Calculated properties

An O atom (bonded to 4 Zn; 3.32 Å from the defect) at interstitial H (charge -1; as H on metal; nearest metals Zn at 1.6 Å, Zn at 1.8 Å, Ga at 3.2 Å, Ga at 3.4 Å and Zn at 3.5 Å) in amorphous Ga-Zn oxide (Ga:Zn = 1:2) was studied in DFT (r2SCAN) (remark: such values missed their lab check; a learned potential made the glass; usually not the lowest form at this charge; includes a lasting rearrangement of the glass), where its ¹⁷O NMR quadrupolar coupling parameter C_Q equals 1.48 MHz and its asymmetry parameter of the nuclear quadrupole interaction equals 0.49.
Within r2SCAN ΔSCF, the (Al_{Hf}–Y_{Zr}) defect complex in HfZrO₄ (Pc, No. 7) (polar orthorhombic phase, Hf and Zr in alternate (001) planes, charge -2, atom: Y with 8 O at 2.13 to 3.04 Å, part of the defect) (remark: such values missed their lab check, which had only other elements) is found to have an Y 3d core-level shift with respect to Y_Hf in the -1 charge state of -0.03 eV, an initial-state Y 3d binding-energy shift with respect to the Y_Hf defect with charge -1 of -0.04 eV and a final-state contribution to the Y 3d core-level shift relative to Y on the Hf site in charge state -1 of 0.01 eV.
CHCHC on the Al/Cu-terminated (101) facet of the θ phase of CuAl₂ was studied in rev-vdW-DF2, where its closest C(ads)–Al(surf) contact equals 1.96 Å, its closest C(ads)–Cu(surf) contact equals 2.18 Å, its longest C–C bond in the adsorbed species equals 1.46 Å and its d(C–H) in the adsorbate equals 1.10 Å.
Within LC-ωPBE-D3(BJ)/SMD//B3LYP-D4, the aqueous cleavage of the Si-N bond of Si(NHSiH3)F2-NHSiH3 (a cluster model of silicon nitride) by H2PO4⁻ (3 further explicit waters, etchant at 1 mol/L, associative path) (remark: this method missed its lab check; ωB97M-V's Si-N barriers are far below those from measured etch rates) is found to have a Gibbs energy of activation at 25 °C taken as the largest increase from the reactants or any preceding minimum of 38.5 kJ mol⁻¹ and a log10(k_Eyring/s⁻¹) per bond at 25 °C with 1 mol/L etchant of 6.0.
Within ωB97X-D3(BJ), gaseous Y(OAc)3⁻ (doublet, anion of: tris(acetato)yttrium) (remark: the ion is at best metastable) is found to have a ZPE of 4.174 eV.
the surface reaction HCOOH* → HCO* + OH* on the (101̄5) facet of Ru precovered with 1.2 1,3-CHD nm⁻² (1.69 nm² cell, chd: 1,3-cyclohexadiene) was studied in optB88-vdW//rev-vdW-DF2 (remark: not checked against measurements), where its ΔE_rxn (species adsorbed separately) equals -0.66 eV.
Within PBEsol on r2SCAN geometries, the point defect La_{Os} in cubic OsAl (Pm3̄m, No. 221) (element-rich limits at μi = μi(pure element) or where a vacancy formation energy reaches zero, other compounds neglected) (remark: not checked against measurements) is found to have a solution energy of La under Os-rich conditions, relative to bulk La of 2.78 eV and a solution energy of La under Al-rich conditions, relative to bulk La of 2.08 eV.
the aqueous [AsO(C₂H₃O₂)₂(OH)₂]⁻ ion (trigonal bipyramidal, singlet, ligand bound by 2 carboxyl O; ligand, in any protonation state: acetate) was studied in B3LYP-D4/C-PCM with no outer waters, where its O–H bond length for the most positively charged H equals 1.007 Å, its E_ZPE equals 349.6 kJ mol⁻¹ and its CN of As equals 5.
The point defect Tc_{Si} in α-quartz SiO₂ (net magnetization 3 μB (q = 0), 4 μB (q = -1)) was studied in DFT (r2SCAN) (remark: such barriers missed their lab check, and real ones can be far lower), where its classical electron trapping barrier from configuration-coordinate potential energy curves, defect charge 0 before capture equals 0.22 eV, its nonradiative electron capture barrier in the Marcus approximation, charge state 0 before capture equals 0.13 eV and its Marcus hole-capture barrier, q = -1 equals 1.32 eV.
The etch step (*Ge)2GeF2 + H2O(g) → (*Ge)GeF2(OH) + *GeH (H2O breaking the Ge-Ge back bond; once the site has reacted with 1 F2) on (111) surface of germanium with every outermost atom terminated by a single fluorine atom (in-plane cell area of 1.25 nm²) was studied in r2SCAN+rVV10 (remark: this method missed its lab check on barriers; an adsorbed atom starts beneath the surface), where its activation barrier relative to the adsorbed reactants equals 1.22 eV, its saddle-point energy relative to the separated-reactant asymptote equals 0.57 eV and its reverse activation energy equals 0.43 eV.
V_Al near the Si₃N₄/Al₀.₂₅Ga₀.₇₅N interface on the polar faces of Al₀.₂₅Ga₀.₇₅N (d = 3.9 Å from interface 2 into Al₀.₂₅Ga₀.₇₅N, (0001̄) N-face of Al₀.₂₅Ga₀.₇₅N abutting Si₃N₄, NN: 4 N) was studied in TASK (remark: one site in one model; the defect moves or rebonds away from this site; the same calculation in HSE06 missed its lab check), where its effective Hubbard correlation energy U of the defect at charge +2 equals -0.67 eV and its effective Hubbard correlation energy U of the defect at charge +1 equals 0.62 eV.
Within r2SCAN with HSE06 band edges, Mg on Ga's site in Ga7AlAs8 (F-43m) (an ordered alloy, on the 24g site with 4 As neighbours at a mean 2.46 Å, with the pure elements as reservoirs) (remark: not checked against measurements) is found to have a formation energy (EF = Eg/2) of -0.05 eV and a thermodynamically stable charge state at EF = E_VBM + Eg/2 of -1 e.
The band of the symmetric C-H stretch of CH3 bonded to Si (3 modes per cell) at the reacting site after the step N-H* + SiMe3(NMe2) → N-SiMe3* + HNMe2 on NH₂/NH-terminated β-Si₃N₄(101̄0) (4.5 NH₂ nm⁻², 4.5 NH nm⁻²) (simulation cell of 1.3 nm²) was studied in DFT (PBEsol) (remark: the product may have lower forms), where its average bond length for the stretching mode equals 1.104 Å.
Within LC-ωPBE-D3(BJ)/SMD//B3LYP-D4, aqueous-phase scission of the gallium–nitrogen bond in Ga(OH)F(H₂O)-NHGa(OH)₂(H₂O) (a molecular model for GaN) by HF (with 3 extra explicit water molecules and 1 M etchant, route where the new group first attaches to the metal) (remark: this method missed its lab check; the metal has fewer neighbors than in many solids, so may react far more easily than its film; the metal may hold too few waters; ωB97M-V's barriers on metals are below measured ones; forms with a further bridge, which can be much lower, were left out) is found to have a Gibbs energy of activation at 25 °C taken as the largest increase from the reactants or any preceding minimum of 65.9 kJ mol⁻¹ and a log10(k_Eyring/s⁻¹) per bond at 25 °C with 1 mol/L etchant of 1.2.
An O atom (bonded to 2 In and 2 Zn; 3.20 Å from the defect) at interstitial H (charge -1; as a hydroxyl; nearest metals Zn at 2.6 Å, Zn at 2.6 Å, In at 2.6 Å, In at 2.6 Å and Ga at 2.7 Å) in amorphous In-Ga-Zn oxide (In:Ga:Zn = 5:1:3) was studied in DFT (r2SCAN) (remark: such values missed their lab check; a learned potential made the glass; metals trap two of the electrons, and in HSE06 such forms are almost never as stable as charge +1; includes a lasting rearrangement of the glass), where its ¹⁷O NMR quadrupolar coupling parameter C_Q equals -0.48 MHz and its asymmetry parameter of the nuclear quadrupole interaction equals 0.43.
the ZrCl₄* → ZrCl₃* + Cl* step on Al-terminated D0₂₃-ZrAl₃(110) was studied in RPBE//rev-vdW-DF2, where its activation energy from the adsorbed reactant equals 0.81 eV and its transition-state level on the energy profile, with the gas-phase reactant as zero equals -0.30 eV.
Within HSE06 ΔSCF on r2SCAN geometries, Ga on As's site next to Se on As's site in zinc-blende GaAs (F-43m) (charge -1, atom: As with 4 Ga at 2.43 to 2.48 Å, 4.0 Å from the defect) (remark: such values missed their lab check; one k-point can split like atoms by about 0.3 eV) is found to have a ΔBE(As 3d) vs. defect-free bulk of -0.39 eV.
The reaction Si(OEt)4 → Si(OEt)3* + OEt* (dissociative adsorption) on bare p(2×2)-reconstructed Si(100) with tilted dimers (simulation cell of area 1.18 nm²) was studied in r2SCAN+rVV10, where its ZPE(TS) − ZPE(adsorbed reactants) equals 0.00 eV, its zero-point energy of the transition state relative to that of the isolated reactants equals -0.01 eV, its ΔE_ZPE for reactant adsorption before reaction equals 0.00 eV and its ZPE correction to the reaction energy, separated reactants to product equals 0.00 eV.
Within r2SCAN+rVV10, the removal of one surface atom as H2O(g) on pristine Cu₂O(111) after adsorption of 14.5 HCl/nm² (cell area 1.24 nm²) (remark: not checked against measurements; a rebuilt layer, which a real surface needn't reach; an upper bound) is found to have a removal energy at the easiest site found, with any ligands taken from the surface of 0.83 eV.
AlMe2(OiPr) adsorbed on W(110), with half a layer of O in threefold hollows (2×1) (coverage 0.88 per nm², reacted: split into AlC4H10O (on O and W) and CH3 (on W), 1 Al-C bond opened) was studied in rev-vdW-DF2 (remark: not checked against measurements; counts from the monomer, though the vapour can be largely dimers; other products may be lower), where its energy change on reactive adsorption of the gas-phase molecule (negative if exothermic) equals -2.43 eV.
the gas-phase reaction CH2CHNCCH2 → CH2CN + CH2CH was studied in a collision-limit estimate on r2SCAN-D4//PBE0-D3(BJ) with Lindemann falloff (remark: not checked against measurements), where its log10 of the upper-bound rate coefficient in s⁻¹ (300 °C, 100 Pa N₂ buffer gas) equals -6.0.
Within dielectric-dependent r2SCAN hybrid on r2SCAN geometries, Co replacing Al at a mixed edge–screw threading dislocation with an a+c Burgers vector in hexagonal AlN (P6₃mc, No. 186) (1/3⟨11-23⟩ dislocation on (11̄00), line parallel to [0001], energetically preferred core among those found, defect–defect distance along the line 10.0 Å) (remark: the same calculation in r2SCAN missed its lab check in Si; may not be converged with the cell's size) is found to have a segregation energy to the dislocation for charge state -1, sign chosen so that positive means attraction of 1.13 eV.
An In atom (bonded to 6 O at 2.04 to 2.38 Å) in amorphous In-Ga-Zn-O (In:Ga:Zn = 4:1:1) (defect-free quenched configuration #6) was studied in LAK on r2SCAN geometries (remark: such values missed their lab check, which had only other elements; a learned potential made the glass), where its ¹¹⁵In nuclear quadrupole coupling constant (C_Q) equals -352 MHz.
Within harmonic transition-state theory on RPBE//rev-vdW-DF2, the conversion of adsorbed Ir(CH₂CHCH₂)(CO)₃ and adsorbed oxygen into adsorbed Ir(CH₂CHCH₂)(CO)₂ and adsorbed CO₂ on Ir(211) is found to have a log10 of the forward rate constant in site⁻¹ s⁻¹ at 200 °C and unit coverages of -0.3, a log10 of the forward rate constant in site⁻¹ s⁻¹ at 300 °C and unit coverages of 1.9, a log10 of the forward rate constant in site⁻¹ s⁻¹ at 400 °C and unit coverages of 3.4 and a log₁₀(k_−1/s⁻¹), reverse step, per site with θ = 1 for each reacting adsorbate, T = 300 °C of -11.6.